Computed values

* lithium cyanamide (I4/mmm, #139): HSE06 hybrid DFT theoretical band gap 4.9 eV
* Au2SrY2 (P4/mbm, #127): r2SCAN meta-GGA plasma frequency 2.75 eV, root mean square (RMS) electron velocity on the Fermi surface 2.92 ×10⁵ m/s, electrical resistivity times electron MFP 21.0 ×10⁻¹⁶ Ω m², minimum unscreened plasma frequency 2.57 eV, Drude plasma energy (maximum over directions) 3.08 eV, ρλ product along the best axis 17.5 ×10⁻¹⁶ Ω m²
* AuLuS2 (P63/mmc, #194): HSE06 hybrid DFT theoretical band gap 2.5 eV
* GaRh6Ti5 (Immm, #71): r2SCAN meta-GGA average Ti Bader charge 1.44 e, average Rh Bader charge -1.26 e, average Ga Bader charge 0.38 e